Calculated properties

SevenNet-0+D3(BJ) (machine-learned potential) gives rhombohedral ordered Sn0.125Si0.875C (#160) (strained +1.2% in shear between [0001] and [1-100]) an energy relative to the unstrained cell of 0.482 meV/atom and a shear stress of 1.174 GPa. LDA gives δ-tungsten mononitride (#187) (+3.6% uniaxial deformation along [1-100]) a density of states within about 0.2 eV of the Fermi level of 0.496 states/eV per atom, a mean Fermi velocity of 7.105 10⁵ m/s and a uniaxial stress, positive in tension of 18.77 GPa. rev-vdW-DF2 gives SnTi2CGe2 (P3m1) a density of states within about 0.2 eV of the Fermi level of 0.564 states/eV per atom. r²SCAN predicts that MgZnSe2 (P3m1) (-1.6% biaxial strain in the (0001) plane) has a calculated smallest direct gap of 2.329 eV.